1. amorphous InGaZnO4 (cooled at 270 K/ps), O atom (bonded to 1 In, 1 Ga and 1 Zn; 3.52 Å from the defect) at an O vacancy (charge 0; the missing O was bonded to 2 In and 1 Zn; nearest metals Zn at 1.7 Å, In at 1.8 Å, In at 2.3 Å, Ga at 3.2 Å and Ga at 3.2 Å): DFT-r2SCAN (remark: not checked against measurements; a learned potential made the glass; with the core hole its sign may differ) initial-state O 1s binding-energy shift (relative to its element's mean in the defect-free film) -0.39 eV, initial-state O 1s binding-energy shift (relative to the same atom without the defect) -0.02 eV